Calculated properties

- h-BN, boron-on-nitrogen antisite defect adjacent to a nitrogen-on-boron antisite defect, at the measured lattice, charge -1, spin 1/2, about C1 symmetry, nucleus: B with 2 N at 1.44 to 1.49 Å and 1 B at 1.60 Å, with the most spin: DD-PBE0 on HSE06 geometries (remark: this charge is never the stable one) isotropic ¹¹B hyperfine coupling constant 1.46 MHz, axial part b of the boron-11 hyperfine tensor (where A∥ = a + 2b) 19.6 MHz, ¹¹B quadrupolar coupling constant CQ 2.73 MHz, atomic spin population (Voronoi partitioning) 0.298 electrons
- 4H-SiC (space group P63mc), B on Si's site next to vanadium (V, which isn't a vacancy) on Si's site, 4H polytype, charge -1, spin 1/2, on the hexagonal site of Si and the quasi-cubic site of Si, about C1 symmetry, nucleus: B with 4 C at 1.73 to 1.79 Å, part of the defect, 3.0 Å from the atom with the most spin: DD-PBE0 on HSE06 geometries isotropic ¹¹B hyperfine coupling constant 20.7 MHz, axial part b of the boron-11 hyperfine tensor (where A∥ = a + 2b) 1.71 MHz, ¹¹B quadrupolar coupling constant CQ 0.27 MHz, atomic spin population (Voronoi partitioning) 0.015 electrons
- HfSiO4 (space group I41/amd), B on Si's site next to interstitial H, charge +1, spin 1/2, about C1 symmetry, nucleus: B with 4 O at 1.41 to 1.58 Å, part of the defect, 1.55 Å from the atom with the most spin: DD-PBE0 on HSE06 geometries isotropic ¹¹B hyperfine coupling constant -19.4 MHz, axial part b of the boron-11 hyperfine tensor (where A∥ = a + 2b) 3.47 MHz, ¹¹B quadrupolar coupling constant CQ -1.44 MHz, atomic spin population (Voronoi partitioning) -0.014 electrons
- cubic MgO (space group Fm-3m), aluminum on the magnesium site adjacent to boron on the magnesium site, charge +1, spin 1/2, about Cs symmetry, nucleus: B with 3 O at 1.53 Å and 3 Mg at 2.53 Å, part of the defect and with the most spin: HSE06 hybrid DFT (remark: in a test radical the isotropic part was over 25% off the all-electron value) isotropic ¹¹B hyperfine coupling constant 656 MHz, axial part b of the boron-11 hyperfine tensor (where A∥ = a + 2b) 38.2 MHz